TaV3O10 (P4/n) was studied in derived from perturbation theory for the dielectric response (r2SCAN), where its highest principal index of refraction equals 2.47 and its largest principal Born effective charge of V equals 8.92 e.

Within derived from perturbation theory for the dielectric response (r2SCAN), SbS<sub>2</sub> (C2/m, no. 12) is found to have a highest principal index of refraction of 3.60 and an average transverse effective charge of antimony of 4.52 e.

B1 lead(II) telluride was studied in derived from perturbation theory for the dielectric response (r2SCAN), where its highest principal index of refraction equals 4.83 and its average transverse effective charge of lead equals 5.77 e.

Within derived from perturbation theory for the dielectric response (r2SCAN), SnCaTe<sub>2</sub> (P4/mmm, no. 123) is found to have a highest principal index of refraction of 4.85 and an average transverse effective charge of tin of 6.99 e.